Computed values

formula & system & method & remark & result \\
\hline
amorphous multicomponent oxide with In, Ga and Zn cations in a mole ratio of 2:1:1 & O atom (bonded to 3 In and 1 Ga; 3.16 Å from the defect) at interstitial H (charge -1; as H on metal; nearest metals In at 1.8 Å, In at 1.9 Å, Zn at 2.7 Å, Zn at 3.0 Å and In at 3.2 Å) & HSE06 on r2SCAN geometries & such values missed their lab check; a learned potential made the glass; usually not the lowest form at this charge & ¹⁷O quadrupolar coupling constant C_Q 4.21 MHz \\
NH2/H-terminated Si(100)-(2×1) (one of each per dimer, all NH2 on the same side of the dimer row) & surface Si atom (bonded to 3 Si, and to C of the adsorbate; 1.7 Å below the adsorbate-free surface's top heavy atom; one of 2 alike) beside reacted hexafluorobutadiene (turned into C4H4F6N2 (with H4N2 from the slab, on Si)), surface coverage 0.85 nm⁻² & PBEsol ΔSCF on r2SCAN+rVV10 geometries & its lab check passed, but had no case like this; other products may be lower & Si 2p3/2 core ionization energy (relative to the vacuum level of the surface with no adsorbate, calibrated using one experimental peak) 103.80 eV; Si 2p3/2 CLS relative to the substrate component 0.41 eV \\